Computed values

Crystal & Case & Method & Remark & Mean Born effective charge of Er along a [e] & Mean Born effective charge of Er along b [e] & Mean Born effective charge of Er along c [e] & Mean Born effective charge of O along a [e] & Mean Born effective charge of O along b [e] & Mean Born effective charge of O along c [e] \\
\hline
defective SrTiO$_3$ in the perovskite structure with 1 O vacancy and 2 Ti-site Er per 8 f.u. & lowest arrangement found, stress-free, space group P1, pseudocubic axes a ≤ b ≤ c & PBEsol on r2SCAN+rVV10 geometries & not checked against measurements & 4.58 & 4.48 & 4.79 & -2.72 & -2.79 & -2.60 \\